{"compound": "dicopper oxide", "space_group": "#224", "system": "complex formed by O-site N and O-site N (NO–NO), charge -1, D2d symmetry, local vibrational mode: the highest of 3, 2-fold degenerate", "method": "DFT (r2SCAN)", "remark": "its lab check passed, but had no case like this; a nearby empty level may soften the modes too much", "harmonic vibrational wavenumber [cm-1]": 705, "harmonic vibrational wavenumber after double ¹⁴N → ¹⁵N substitution of the defect's two N atoms [cm-1]": 687}
{"compound": "(101) surface of α-cristobalite SiO₂ with 4.9 Q³ silanols/nm²", "system": "band of the bend of OH bonded to Hf and Zr (the higher in wavenumber of 2 such; one mode per cell) at the reacting site after the step Hf-O-H* + ZrCl4 → Hf-O-ZrCl3* + HCl (earlier: HfCl4 binds at O-H and loses Cl as HCl, then H2O replaces the grafted group's Cl with OH, releasing HCl (three times)), cell covering 1.6 square nanometres", "method": "r2SCAN+rVV10", "remark": "such values missed their lab check in r2SCAN+rVV10; the product may have lower forms", "ω_harm [cm-1]": 774}
{"compound": "NH₂/NH-terminated β-Si₃N₄(0001) (6.0 NH₂ nm⁻², 6.0 NH nm⁻²)", "system": "band of the antisymmetric Si-C stretch of CH3 bonded to Si (mixed with the rock of CH3 bonded to Si; skeletal bend at Si bonded to two C, Cl and N; one mode per cell) at the reacting site after the step N-H* + SiMe3Cl → N-SiMe2Cl* + CH4, cell covering 1.5 square nanometres", "method": "rev-vdW-DF2", "remark": "such values missed their lab check in r2SCAN+rVV10; the product may have lower forms", "ω_harm [cm-1]": 781}
{"compound": "(110)-oriented silicon with hydrogen surface termination outside the reaction site", "system": "band of the symmetric Si-H stretch of SiH2 bonded to C and Si (one mode per cell) at the reacting site before the step SiH2CH3* → SiH* + CH4(g) (at two bonded surface atoms (Si-SiH2CH3 and Si-H)), cell covering 1.3 square nanometres", "method": "DFT-PBEsol", "ω_harm [cm-1]": 2121}
{"compound": "monoclinic hafnium dioxide", "system": "complex formed by N in an interstitial position and Hf-site Si (Nᵢ–Si_Hf), charge +1, C1 symmetry, local vibrational mode: the 3rd highest of 4, mainly a stretch of O-Si", "method": "DFT (r2SCAN)", "remark": "its lab check passed, but had no case like this", "harmonic vibrational wavenumber [cm-1]": 885, "harmonic vibrational frequency with the defect's ¹⁴N replaced by ¹⁵N [cm-1]": 884, "harmonic vibrational frequency with silicon-30 substituted for the defect's silicon-28 atom [cm-1]": 880, "harmonic wavenumber after ¹⁶O → ¹⁸O isotopic substitution of one oxygen atom 1.64 Å from the defect's silicon [cm-1]": 859}
{"compound": "OH-terminated α-Al₂O₃(0001) with 15.3 bridging OH nm⁻²", "system": "band of the O-H stretch of OH bonded to two Al (the higher in wavenumber of 2 such; 7 modes per cell), cell covering 1.4 square nanometres", "method": "r2SCAN+rVV10", "remark": "such values missed their lab check in r2SCAN+rVV10", "harmonic band position averaged over modes with intensities as weights [cm-1]": 3865, "ν_anh (Morse estimate) [cm-1]": 3678, "harmonic wavenumber ν̃ of the deuterated analogue (D instead of H) [cm-1]": 2814}
{"compound": "amorphous Ta2O5 with 4.7 OH per nm²", "system": "band of the O-H stretch of OH bonded to Ta (3 modes per cell), 1.3 nm² cell", "method": "r2SCAN+rVV10", "remark": "such values missed their lab check in r2SCAN+rVV10; one small patch, and a learned potential made the glass", "harmonic band position averaged over modes with intensities as weights [cm-1]": 3833, "ν_anh (Morse estimate) [cm-1]": 3647, "harmonic wavenumber ν̃ of the deuterated analogue (D instead of H) [cm-1]": 2791}
{"compound": "bare GaAs(110)", "system": "band of the Ga-Cl stretch of Cl bonded to Ga (one mode per cell) at the reacting site after the step HfCl4 → HfCl3* + Cl*, cell covering 1.4 square nanometres", "method": "rev-vdW-DF2", "remark": "the product may have lower forms", "ω_harm [cm-1]": 341}
{"compound": "wurtzite gallium(III) nitride", "space_group": "#186", "system": "complex formed by H in an interstitial position and N-site As (Hᵢ–As_N), charge -1, Cs symmetry, local vibrational mode: the 2nd highest of 3", "method": "RPBE at r2SCAN's lattice", "harmonic vibrational wavenumber [cm-1]": 1319}
{"compound": "H-terminated Ge(100)-(2×1) (one H per dimer atom)", "system": "band of the C-H stretch of CH3 bonded to N (the lower in wavenumber of 2 such; 2 modes per cell) at the reacting site after the step Ge-H* + SiMe3(NMe2) → Ge-NMe2* + SiHMe3, cell covering 1.3 square nanometres", "method": "rev-vdW-DF2", "remark": "the product may have lower forms", "harmonic band position averaged over modes with intensities as weights [cm-1]": 2830}
{"compound": "(101̄0) face of AlN whose topmost Al atoms each carry one NH₂ and whose topmost N atoms each carry one H", "system": "band of the C-H stretch of CH3 bonded to N (the 2nd highest in wavenumber of 3 such; 2 modes per cell) at the reacting site after the step N-H* + Hf(NEtMe)4 → N-Hf(NEtMe)3* + HNEtMe, cell covering 0.9 square nanometres", "method": "DFT-PBEsol", "remark": "the product may have lower forms", "harmonic band position averaged over modes with intensities as weights [cm-1]": 2887}
{"compound": "4H-SiC", "space_group": "P63mc", "system": "vacancy of C next to interstitial H, 4H polytype, charge -1, C1 symmetry, local vibrational mode: the 2nd highest of 2, a bend or wag of H across its bonds to Si and Si", "method": "HSE06 at r2SCAN's lattice", "vibrational wavenumber in the harmonic approximation using a cell with 96 sites [cm-1]": 1095}